Computed values

Compound	System	Method	Remark	Harmonic frequency [cm-1]
amorphous SiO2 surface carrying 4.1 × 10¹⁴ OH/cm²	band of the antisymmetric Si-O stretch of O bonded to two Si (mixed with the bend of OH bonded to Si; one mode per cell) at the reacting site before the step O-H* + O-SiMe2(NMe2)* → (O)2SiMe2* + HNMe2 (earlier: SiMe2(NMe2)2 binds at O-H and loses NMe2 as HNMe2), 1.5 nm² supercell	GGA-PBEsol	such values missed their lab check in r2SCAN+rVV10; one small patch, and a learned potential made the glass	1028